Simulation summary

| compound | symmetry | system | theory | remark | result |
|---|---|---|---|---|---|
| H at an interstitial site in amorphous In-Ga-Zn oxide (In:Ga:Zn = 2:1:2 at. ratio) | - | mean over sites | HSE06 | a learned potential made the glass; not checked against measurements; the RPA puts such levels lower in energy | transition level below conduction band (+1/-1, counting only the hydride at -1) -1.06 eV |
| intermediate in the aqueous cleavage of the Si-N bond of Si(OH)2-NH in the ring Si(OH)2NH(SiH2NH) (a cluster model of silicon nitride) by H3PO4 | - | 3 further explicit waters, etchant at 1 mol/L, associative path; at this point: adduct | ωB97M-V/SMD//B3LYP-D4 | - | Si-N Wiberg bond order (bond to the leaving group) 0.36; intrinsic atomic orbital charge on the central Si 1.81 e; intrinsic atomic orbital charge on the leaving N -0.96 e |
| dissociation of adsorbed SiCl₂N(CH₃)₂ into adsorbed N(CH₃)₂ and SiCl₂ on the Si-terminated CoSi₂(111) surface | - | - | harmonic transition-state theory on rev-vdW-DF2 | this method missed its lab check on barriers | log10 of the forward rate constant in s⁻¹ (200 °C) 5.3; log10 of the forward rate constant in s⁻¹ (300 °C) 6.7; log10 of the forward rate constant in s⁻¹ (400 °C) 7.7; log10 of the backward rate constant in s⁻¹ (300 °C, per site at unit coverages) 9.5 |
| CaF2 | Fm-3m | Li on Ca's site | r²SCAN with HSE06 band edges | this method missed its lab check | lowest stable charge -1 e |
| gas-phase reaction In(nBu)Cl2 → InCl2 + nBu | - | - | a collision-limit estimate on ωB97M-V//PBE0-D3(BJ) | not checked against measurements | log10 of an upper bound on the high-pressure rate constant in s⁻¹ (200 °C) -8.4; log10 of an upper bound on the high-pressure rate constant in s⁻¹ (300 °C) -3.5; log10 of an upper bound on the high-pressure rate constant in s⁻¹ (400 °C) 0.0 |
| BCl₃ + Si₂H₆ → BCl₂SiH₃ + SiH₃Cl (silylation, gas phase) | - | - | ωB97M-V//ωB97X-D3(BJ) | not checked against measurements | reaction enthalpy at 298 K 1.4 kJ/mol; Gibbs energy of reaction at 100 °C and 1 bar -9.8 kJ/mol; Gibbs energy of reaction at 200 °C and 1 bar -12.3 kJ/mol; Gibbs energy of reaction at 300 °C and 1 bar -14.6 kJ/mol; Gibbs energy of reaction at 400 °C and 1 bar -16.9 kJ/mol |
| trigonal tantalum hemicarbide | P-3m1 | Al dissolved, rich limits set by the pure elements or spontaneous vacancies, ignoring other compounds | optB86b-vdW on r²SCAN geometries | not checked against measurements | equilibrium activation energy of diffusion as an interstitial, from its most stable site (Ta-rich) 6.94 eV; equilibrium activation energy of diffusion as an interstitial, from its most stable site (C-rich) 7.94 eV |
| surface reaction Mo(HF)N(ads) → MoN(ads) + HF(ads) on Mo/N-terminated β-Mo₂N(001) | - | - | harmonic transition-state theory on RPBE//rev-vdW-DF2 | - | log10 of the forward rate constant in s⁻¹ (200 °C) 9.4; log10 of the forward rate constant in s⁻¹ (300 °C) 10.1; log10 of the forward rate constant in s⁻¹ (400 °C) 10.7; log10 of the backward rate constant in s⁻¹ (300 °C, per site at unit coverages) 13.1 |